Calculated properties

- antipolar Pbca-HfO2 with 12.5% of the host cations replaced by thulium and 3.12% of the oxygen sites left vacant to compensate, stress-free, one quasi-random Hf28Tm4O62 cell: r2SCAN+rVV10 effective coordination number of Tm 6.7, mean bond length of Tm 2.264 Å, effective coordination number of Hf 6.6, mean bond length of Hf 2.125 Å, effective coordination number of O 3.4, mean bond length of O 2.136 Å